* rutile TiO2 (space group P42/mnm), Ru on Ti's site, net spin 2 μB at charge 0 and 1 μB at charge -1: DFT-r2SCAN (remark: depends on the cell's size; from an extrapolated curve; such barriers missed their lab check, and real ones can be far lower) electron capture barrier Eb (classical, CCD, initial charge state q = 0) 0.01 eV